Zn_6 on clean α-Al2O3(0001), lowest form found, unreacted with the surface; HSE06+D3(BJ)//r2SCAN+rVV10 (remark: the same calculation in r2SCAN+rVV10 missed its lab check; the flat form isn't level); cohesive energy per atom of the adsorbed cluster, including its bonding to the surface, vs. free atoms (positive = bound) 1.03 eV; fragmentation energy, N → 4 + 2 atoms, both fragments adsorbed 1.88 eV
cluster of 5 Pd atoms on the clean Ti termination of TiN(111), lowest form found, unreacted with the surface; RPBE (remark: the same calculation in r2SCAN+rVV10 missed its lab check; a larger cell may hold a lower, longer shape; the slab's magnetism may be an artefact); cohesive energy per atom of the adsorbed cluster, including its bonding to the surface, vs. free atoms (positive = bound) 4.10 eV; fragmentation energy, N → 3 + 2 atoms, both fragments adsorbed 0.24 eV